Simulation summary

Calculations on VTl2F4 (space group I4/mmm) with HISS yield an elastic stiffness c11 of 106.8 GPa, an elastic stiffness c12 of 26.98 GPa, an elastic stiffness c13 of 26.53 GPa, an elastic stiffness c33 of 54.32 GPa, an elastic stiffness c44 of -6.81 GPa and a highest spin magnetic moment among all atomic sites of 2.447 Bohr magnetons.
Calculations on ZrPtGe2 (space group P4/nmm) with DFT-PBEsol (remark: without LO-TO splitting) yield a highest optical phonon frequency at Γ of 229 cm⁻¹.
Calculations on ScAgZnAl (space group F-43m) with MACE-MPA-0 (machine-learned potential) yield a cell volume per atom of 17.2 Å³/atom.
Calculations on MgZn2Te3 (space group P3m1) (in the MgCd2Te3 lattice) with GAM yield a calculated direct gap E_g,dir of 0.586 eV.
With BEEF-vdW, we obtain for W2IrRh (space group Cmmm) a calculated band gap E_g of 0.00 eV.
With revM06, we obtain for Sr4Mg4Si3Ge (space group Pm) a calculated band gap E_g of 1.46 eV.
With PET-OMAD-S+D3(BJ) (machine-learned potential), we obtain for InGa2Al3As6 (space group P3m1) a cell volume per atom of 23.0 Å³/atom.
With DFT-HSE06, we obtain for Mg4SSe3 (space group R3m) a calculated direct gap E_g,dir of 3.662 eV.
Calculations on TiPtSi (space group F-43m) (+0.5% (001) biaxial strain) with DFT-HSE06 yield a calculated direct gap E_g,dir of 2.614 eV.
With MS2, we obtain for RbScTe2 (space group P63/mmc) (-0.8% biaxial strain in the (0001) plane) a cell volume per atom of 33.7 Å³/atom.
With PET-OMat-S (machine-learned potential), we obtain for Sr3Ca3Pt3Ag2Au (space group C2) (+2.4% (100) biaxial strain) a cell volume per atom of 27.8 Å³/atom.
Calculations on LiGaSe2 (space group I-42d) with WC yield an effective mass of electrons of 0.23 m0.
With DFT-r2SCAN, we obtain for In5Ga2P3As4 (space group R3m) a cell volume per atom of 25.7 Å³/atom.
With TM, we obtain for HfRu2Ge (space group Fm-3m) a cell volume per atom of 14.9 Å³/atom.
With DFT-HSE06, we obtain for ScKSe2 (space group R3m) a density of 3.498 g/cm3, an average nearest-neighbor distance of 2.825 Å, a lattice constant a of 4.002 Å, a c-axis lattice parameter of 24.84 Å and an average of the 4 shortest interatomic distances from the K site of 3.177 Å.
Calculations on Ta10CoRh (space group I4/mmm) with PET-OMat-S (machine-learned potential) yield a G_VRH of 51.43 GPa, an isotropic Young's modulus in the Voigt–Reuss–Hill (VRH) scheme of 141.9 GPa, a maximum zone-centre phonon frequency ω_max of the modelled cell of 179.5 cm⁻¹, an enthalpy of mixing ΔH_mix from the P4/mmm end members Ta5Rh and Ta5Co of 4.733 meV/atom, a Poisson's ratio (Hill) of 0.380 and an aggregate compressional wave velocity V_P of 4.098 km s⁻¹.